formula  space group  case  functional  remark  result
reaction Ir(EtCp)(cod)* → Ir(cyclo[CH2CH2CHCHCH2CHCHCH])(EtCp)* + H* on Al/Ir-terminated IrAl(110) precovered with 4.5 Al per nm²  -  1.79 nm² cell, cod: 1,5-cyclooctadiene  rev-vdW-DF2  this method missed its lab check on clean surfaces' barriers; it binds differently on the clean surface  energy of the transition state less that on the clean surface, both relative to the gas -1.43 eV
clean InAs(110) surface  -  reaction Sb (adatom) + As (top layer) → Sb (top layer) + As (adatom) (an adatom's exchange into the top layer), 1.57 nm² surface cell  r2SCAN+rVV10  -  zero-point correction to the activation barrier 0.00 eV; zero-point correction to the reaction energy 0.00 eV
RhYB$_{4}$  Pbam  r²SCAN meta-GGA geometry, axes labelled b, a, c from longest to shortest  r2SCAN + spin-orbit coupling + Boltzmann transport with a constant relaxation time  the same calculation in r2SCAN missed its lab check on Hall coefficients for a constant mean free path; the mean Hall coefficient's sign depends on the scattering that is assumed  ordinary weak-field Hall coefficient at 295 K (negative if electron-like) (field along a) 2.68 ×10⁻¹⁰ m³/C; ordinary weak-field Hall coefficient at 295 K (negative if electron-like) (field along b) 5.98 ×10⁻¹⁰ m³/C; ordinary weak-field Hall coefficient at 295 K (negative if electron-like) (field along c) -3.90 ×10⁻¹⁰ m³/C; ordinary weak-field Hall coefficient at 295 K (negative if electron-like) (averaged over directions) 1.58 ×10⁻¹⁰ m³/C
baddeleyite (zirconia)  -  arsenic dopant on a zirconium site (AsZr), defect charge of -1  r²SCAN  such values missed their lab check  initial-state O 1s binding-energy shift from the perfect crystal (one atom 1.8 Å from the defect's centre, the lower in value of 2 sorts there) 0.39 eV; initial-state O 1s binding-energy shift from the perfect crystal (one atom 1.8 Å from the defect's centre, the higher in value of 2 sorts there) 0.48 eV; initial-state O 1s binding-energy shift from the perfect crystal (one atom 1.9 Å from the defect's centre) 0.49 eV; initial-state O 1s binding-energy shift from the perfect crystal (one atom 2.6 Å from the defect's centre, the 3rd highest in value of 3 sorts there) -0.67 eV; initial-state O 1s binding-energy shift from the perfect crystal (one atom 2.6 Å from the defect's centre, the 2nd highest in value of 3 sorts there) -0.59 eV; initial-state O 1s binding-energy shift from the perfect crystal (one atom 2.6 Å from the defect's centre, the highest in value of 3 sorts there) -0.49 eV